Calculations on B on Ta's site in amorphous Ta50Si20N30 (mean over sites) with r²SCAN (remark: not checked against measurements; a learned potential made the glass; sites were chosen for an easy hop of the host's atom) yield a migration barrier into a neighboring Ta vacancy of 1.24 eV. Calculations on substitutional sodium on an tantalum site in a-Ta₅₀N₃₂O₁₈ (site average) with r²SCAN (remark: not checked against measurements; a learned potential made the glass; other atoms move most in some hops; some hops don't start from their lowest state; sites were chosen for an easy hop of the host's atom) yield a migration barrier into a neighboring Ta vacancy of 0.28 eV and a ΔQ relative to Ta self-diffusion (ΔEm − Eb, vacancy mechanism, Eb > 0 for attraction) of -1.65 eV. With RPBE on r²SCAN geometries, we obtain for substitutional aluminum on an tantalum site in a-Ta₄N (site average) (remark: not checked against measurements; a learned potential made the glass; sites were chosen for an easy hop of the host's atom) a migration barrier into a neighboring Ta vacancy of 0.40 eV. With r²SCAN, we obtain for substitutional sodium on an tantalum site in a-Ru₅₀Ta₅₀ (site average) (remark: not checked against measurements; a learned potential made the glass; only 1 site gave a value; sites were chosen for an easy hop of the host's atom) a migration barrier into a neighboring Ta vacancy of 0.23 eV.